Simulation summary

We ran r2SCAN meta-GGA on In_Ag in B11 ZrAg (substituted fraction x = 1/16) and found that its cell length a is 3.492 angstrom, its lattice parameter c is 6.618 angstrom, its average nearest-neighbor distance at the 14-coordinate dopant site is 3.162 angstrom and its change in average atomic volume is 0.847 %.

When Al_Si in Si (Ia-3) (substituted fraction x = 1/32) is calculated with r2SCAN meta-GGA, the cell length a is 6.650 angstrom, the average nearest-neighbor distance at the 4-coordinate dopant site is 2.473 angstrom and the change in average atomic volume is 0.319 %.